{"formula": "Ca2 In8 Sn1", "sg": "No. 65", "case": "Pb(In) (site 3 of 3), sublattice concentration 1/24", "xc": "HSE12s", "DOS within ~0.4 eV of EF [states/eV per atom]": 0.440}
{"formula": "W1 Zn6", "sg": "No. 225", "case": "Ag(Zn), sublattice concentration 1/24", "xc": "HSE06", "substitution energy [eV]": 1.3}
{"formula": "ScVO4", "sg": "Cmcm", "case": "Ta substituting for V, 1 in 6", "xc": "HSE06", "substitution energy [eV]": -0.8}
{"formula": "Ga1 Hf2 N1", "sg": "No. 194", "xc": "PBEsol", "DOS within ~0.2 eV of EF [states/eV per atom]": 0.296, "GH [GPa]": 106.6, "Young's modulus (Voigt–Reuss–Hill average) [GPa]": 264.8, "second-order elastic constant C11 [GPa]": 308.7, "second-order elastic constant C12 [GPa]": 94.71, "second-order elastic constant C13 [GPa]": 115.4}
{"formula": "(110) Pd1 Ru4 Si5 surface", "sg": "No. 123", "case": "8.3-Å-thick slab", "xc": "PET-OMat-S (machine-learned potential)", "surface energy γ [J m-2]": 1.2}
{"formula": "MgCu2SiS2Te2", "sg": "Fmm2", "xc": "LDA", "me* [m_0]": 0.18}
{"formula": "(010) Ag1 Ga1 Se3 Zn1 surface", "sg": "No. 8", "case": "8.0-Å-thick slab", "xc": "N12-SX", "computed lowest direct bandgap [eV]": 2.475}
{"formula": "BaLa2Se3", "sg": "P-3m1", "case": "neutral Se vacancy (next to 3 Ba and 3 La), 24-atom cell", "xc": "SG4", "DOS within ~0.4 eV of EF [states/eV per atom]": 0.546}
{"formula": "RhPtGe", "sg": "F-43m", "case": "(110) surface, 4.1 Å film", "xc": "r2SCAN", "average nearest-neighbor distance [Å]": 2.493, "film thickness measured between the outermost atomic centers [Å]": 2.215, "minimum distance between any two atoms [Å]": 2.491}
{"formula": "Al3 Ni2 Ru3 Ti2", "sg": "No. 12", "xc": "PBEsol", "Debye temperature from elastic constants [K]": 457.6}
{"formula": "Ge2 Sc1 Y1", "sg": "No. 26", "case": "neutral V(Ge) (next to 2 Ge, 3 Sc and 4 Y), calculated in a cell of 32 atoms", "xc": "HSE06", "DOS within ~0.4 eV of EF [states/eV per atom]": 0.441}
{"formula": "(110) Co1 Rh2 Se6 surface", "sg": "No. 12", "case": "14.3-Å-thick slab", "xc": "r2SCAN", "workfunction [eV]": 5.4}
{"formula": "Cd1 Pb3 S1 Se3", "case": "neutral Se(S) in a sheet, calculated in a cell of 32 atoms", "xc": "HISS", "remark": "doubtful", "ionization energy [eV]": 5.0}
{"formula": "Ce2U2B3C5", "sg": "Pmm2", "xc": "SCAN", "DOS within ~0.4 eV of EF [states/eV per atom]": 0.798}
{"formula": "monoclinic ZnP2", "case": "Al(P) (site 3 of 4), sublattice concentration 1/16", "xc": "r2SCAN", "unit-cell edge length a [Å]": 8.846, "length of lattice vector b [Å]": 7.370, "unit cell dimension c [Å]": 7.570, "average distance from the dopant site to its 4 nearest neighbors [Å]": 2.481, "change in average atomic volume [%]": 1.870}
{"formula": "(001) Dy1 O4 V1 surface", "sg": "No. 88", "case": "5.6-Å-thick slab", "xc": "r²SCAN+SOC", "ionization energy [eV]": 6.5}
{"formula": "Ag2 As1 Mn2 S6", "sg": "No. 12", "xc": "PET-OMat-S (machine-learned potential)", "remark": "not the ground state", "atomic volume [Å³/atom]": 21}
{"formula": "Ag1 Cu3", "sg": "No. 12", "xc": "PBEsol", "remark": "doubtful: it relaxed to a cell whose proportions differ from the given one's by over 8%", "atomic volume [Å³/atom]": 13}
{"formula": "Fe4 Ni2 Pt3", "sg": "No. 12", "xc": "PBEsol", "ΔHf [eV per atom]": -0.1}
{"formula": "P1 Se3 Sn1", "sg": "No. 14", "case": "Te(Se) (site 2 of 3), sublattice concentration 1/24", "xc": "HSE06", "computed largest energy gap near the Fermi level [eV]": 2.246, "computed E_gap (HOMO-LUMO) [eV]": 2.246, "expt.": "undoped P1 Se3 Sn1 (P21/c): band gap 1.73 eV (single crystal)"}
{"formula": "(100) trirutile Ta2VO6 surface", "case": "9.5-Å-thick slab", "xc": "MGGAC", "remark": "not the ground state", "largest atomic spin magnetic moment [μB]": 2.546}
{"formula": "SrMgAgSn2", "sg": "I-4m2", "case": "(100) surface, 9.2 Å film", "xc": "BEEF-vdW", "remark": "doubtful", "DOS within ~0.2 eV of EF [states/eV per atom]": 0.357}
{"formula": "Ag1 Al4 Ca2 Ga3", "sg": "No. 115", "case": "neutral Ca(i), 30-atom simulation cell, with respect to the elemental phases", "xc": "r²SCAN+SOC", "remark": "doubtful: it includes the strain energy of another functional's geometry", "energy of formation [eV]": 2.9}
{"formula": "Sc4C3", "sg": "I-43d", "case": "Sb substituting for C, 1 in 12", "xc": "PBEsol", "substitution energy [eV]": 2.2}
{"formula": "Rh6B2Sn3Bi2", "sg": "P-62m", "case": "Pd substituting for Rh, 1 in 12", "xc": "r2SCAN", "DOS within ~0.4 eV of EF [states/eV per atom]": 0.424}
{"formula": "AgAlO2", "sg": "Pna21", "case": "P substituting for O (3-fold site), 1 in 16", "xc": "optPBE-vdW", "net spin magnetic moment per cell [μB]": 0.999, "largest atomic spin magnetic moment [μB]": 0.182}
{"formula": "(010) Al1 Nb1 O7 Sc2 surface", "sg": "No. 8", "case": "8.9-Å-thick slab", "xc": "SevenNet-l3i5 (machine-learned potential)", "surface energy γ [J m-2]": 1.1}
{"formula": "Y2 Zn3", "sg": "No. 63", "xc": "HSE06", "DOS within ~0.4 eV of EF [states/eV per atom]": 0.681}
{"formula": "Zr2NbIn", "sg": "P4/mmm", "case": "(110) surface, 12.4 Å film", "xc": "r²SCAN+D3(BJ)", "workfunction [eV]": 4.3}
{"formula": "Sc2InN3", "sg": "Pmmn", "xc": "r2SCAN", "atomic volume [Å³/atom]": 12}
{"formula": "BaTiV2O8", "sg": "C2/m", "case": "neutral V-on-Ti antisite, 48-atom cell", "xc": "BEEF-vdW", "net spin magnetic moment per cell [μB]": 0.999, "largest atomic spin magnetic moment [μB]": 0.839}
{"formula": "Fe13Ge3", "sg": "Pm-3m", "case": "Cu substituting for Ge, 1 in 6", "xc": "r²SCAN+rVV10", "DOS within ~0.4 eV of EF [states/eV per atom]": 0.616, "spin polarisation of the electronic states near the Fermi level [%]": -42.01, "net spin magnetic moment per cell [μB]": 67, "largest atomic spin magnetic moment [μB]": 2.845}